Calculations on the gas-phase dissociative ionization e⁻ + HfMeF → HfMe⁺ + F + 2 e⁻ with ωB97M-V//ωB97X-D3(BJ) (remark: not checked against measurements; the spin-orbit correction may lower a closed shell slightly too much; spin-contaminated) yield a reaction threshold energy from thermochemistry at 0 K of 13.18 eV.
With r2SCAN-D4//ωB97X-D3(BJ), we obtain for the gas-phase ion-pair formation e⁻ + MoF3Cl2 → MoF3Cl⁺ + Cl⁻ + e⁻ (remark: not checked against measurements) a reaction threshold energy from thermochemistry at 0 K of 8.24 eV.
Calculations on the gas-phase dissociative ionization e⁻ + Ir(hfac)(C2H4) → Ir(hfac) + C2H4⁺ + 2 e⁻ (hfac: hexafluoroacetylacetonato) with B2GP-PLYP-D3(BJ)//ωB97X-D3(BJ) (remark: not checked against measurements) yield a reaction threshold energy from thermochemistry at 0 K of 12.83 eV.
Calculations on the gas-phase dissociative electron attachment e⁻ + SiH(OEt)2 → SiH(OEt) + OEt⁻ with ωB97M-V//ωB97X-D3(BJ) (remark: not checked against measurements) yield a reaction threshold energy from thermochemistry at 0 K of 1.56 eV.
Calculations on the gas-phase dissociative electron attachment e⁻ + TiCp2Me → TiCpMe⁻ + Cp with ωB97M-V//ωB97X-D3(BJ) (remark: not checked against measurements; a ground state's spin is unsure) yield a reaction threshold energy from thermochemistry at 0 K of 3.77 eV.
Calculations on the gas-phase dissociative ionization e⁻ + GeCl3(SMe) → GeCl3⁺ + SMe + 2 e⁻ with ωB97M-V//ωB97X-D3(BJ) (remark: not checked against measurements) yield a reaction threshold energy from thermochemistry at 0 K of 11.51 eV.
With ωB97M-V//ωB97X-D3(BJ), we obtain for C2H3⁻ formation by dissociative electron capture in gaseous GeH3(vinyl) with loss of neutral GeH3 (remark: not checked against measurements) a reaction threshold energy from thermochemistry at 0 K of 2.92 eV.
Calculations on the gas-phase dissociative electron attachment e⁻ + phenol → C6H5O (SMILES Oc1[c]cccc1) + H⁻ with B2GP-PLYP-D3(BJ)//ωB97X-D3(BJ) (remark: not checked against measurements) yield a reaction threshold energy from thermochemistry at 0 K of 4.26 eV.
Calculations on electron-attachment-induced OH loss from gas-phase Sr(OH)2 giving Sr(OH)⁻ with ωB97M-V//ωB97X-D3(BJ) (remark: not checked against measurements) yield a reaction threshold energy from thermochemistry at 0 K of 3.73 eV.
Calculations on the gas-phase dissociative electron attachment e⁻ + ZnH(OiPr) → Zn(OiPr) + H⁻ with ωB97M-V//ωB97X-D3(BJ) (remark: not checked against measurements) yield a reaction threshold energy from thermochemistry at 0 K of 2.71 eV.
With PBE0-D3(BJ)//ωB97X-D3(BJ), we obtain for electron-attachment-induced O2CH loss from gas-phase Ru(O2CH)2 giving Ru(O2CH)⁻ (remark: not checked against measurements) a reaction threshold energy from thermochemistry at 0 K of 3.30 eV.
With PBE0-D3(BJ)//ωB97X-D3(BJ), we obtain for dissociative electron capture by gaseous SbCl2(SH) to give SbCl(SH)⁻ and atomic chlorine (remark: not checked against measurements) a reaction threshold energy from thermochemistry at 0 K of 1.51 eV.
Calculations on the gas-phase dissociative electron attachment e⁻ + AlMe2(dmae) → AlMe(dmae)⁻ + CH3 (dmae: 2-dimethylaminoethoxo) with ωB97M-V//ωB97X-D3(BJ) (remark: not checked against measurements) yield a reaction threshold energy from thermochemistry at 0 K of 3.39 eV.
Calculations on the gas-phase dissociative ionization e⁻ + GeH2MeCl → GeH2Me⁺ + Cl + 2 e⁻ with B2GP-PLYP-D3(BJ)//ωB97X-D3(BJ) (remark: not checked against measurements) yield a reaction threshold energy from thermochemistry at 0 K of 11.47 eV.
Calculations on the gas-phase dissociative electron attachment e⁻ + SF2 → SF + F⁻ with CCSD(T)//ωB97X-D3(BJ) (remark: not checked against measurements) yield a reaction threshold energy from thermochemistry at 0 K of 0.45 eV.
With B2GP-PLYP-D3(BJ)//ωB97X-D3(BJ), we obtain for the production of OH⁻ plus Ti(OH)2 by dissociative attachment of a free electron to vapor-phase Ti(OH)3 (remark: not checked against measurements) a reaction threshold energy from thermochemistry at 0 K of 3.32 eV.
With ωB97M-V//ωB97X-D3(BJ), we obtain for NH2⁻ formation from gaseous InH(NH2)2 by electron-induced ion-pair dissociation, leaving InH(NH2)⁺ (remark: not checked against measurements; a structure keeps a stray imaginary mode) a reaction threshold energy from thermochemistry at 0 K of 9.12 eV.
With ωB97M-V//ωB97X-D3(BJ), we obtain for the electron-induced dipolar dissociation of gaseous SiOClBr into O⁻ and SiClBr⁺ (remark: not checked against measurements) a reaction threshold energy from thermochemistry at 0 K of 13.32 eV.
Calculations on the gas-phase dissociative ionization e⁻ + ZrCpMe → ZrMe⁺ + Cp + 2 e⁻ with r2SCAN-D4//ωB97X-D3(BJ) (remark: not checked against measurements) yield a reaction threshold energy from thermochemistry at 0 K of 10.61 eV.
Calculations on dissociative electron capture by gaseous SnH2Cl2 to give SnHCl2⁻ and atomic hydrogen with B2GP-PLYP-D3(BJ)//ωB97X-D3(BJ) (remark: not checked against measurements) yield a reaction threshold energy from thermochemistry at 0 K of -0.32 eV.
Calculations on the gas-phase dissociative ionization e⁻ + MoCl(OMe) → Mo(OMe)⁺ + Cl + 2 e⁻ with B2GP-PLYP-D3(BJ)//ωB97X-D3(BJ) (remark: not checked against measurements) yield a reaction threshold energy from thermochemistry at 0 K of 11.40 eV.
With B2GP-PLYP-D3(BJ)//ωB97X-D3(BJ), we obtain for the gas-phase EI fragmentation pathway SF4Br + e⁻ → SF3Br + F⁺ + 2e⁻ (remark: not checked against measurements; a species has a lower, rearranged form; the neutral has a lower form) a reaction threshold energy from thermochemistry at 0 K of 18.80 eV.
With PBE0-D3(BJ)//ωB97X-D3(BJ), we obtain for the gas-phase dissociative electron attachment e⁻ + MoCp(CO) → MoCp⁻ + CO (remark: not checked against measurements; a ground state's spin is unsure) a reaction threshold energy from thermochemistry at 0 K of 1.38 eV.
Calculations on the gas-phase dissociative ionization e⁻ + HfCp2(OH) → HfCp(OH)⁺ + Cp + 2 e⁻ with ωB97M-V//ωB97X-D3(BJ) (remark: not checked against measurements) yield a reaction threshold energy from thermochemistry at 0 K of 10.43 eV.